When the Cu-C pair (Cu on Ru's site and interstitial C) in RuAl [Pm-3m] (CsCl type structure, 108-site supercell, 2.25 Å apart, sharing 4 host neighbours, C beside 2 Al and 3 Ru) is calculated with r2SCAN, the minimum C-Al distance is 1.93 Å.